Simulation summary

low-density a-InGaZnO4 (ρ = 5.53 g/cm³), metal with the most spin at an O vacancy holding one H (charge 0; with one electron trapped on metals); LAK on r²SCAN geometries (remark: not checked against measurements; a learned potential made the glass; the isotropic part lacks core polarization; such forms are almost never the stable ones; most sites may ionize in a larger cell; some sites aren't minima in HSE06); isotropic ¹¹⁵In hyperfine coupling (mean over the 3 sites where it's bonded to 4 O and 1 H): 4370 MHz; isotropic part of the ¹¹⁵In hyperfine tensor, mean for the 3 sites bonded to 5 O: 3717 MHz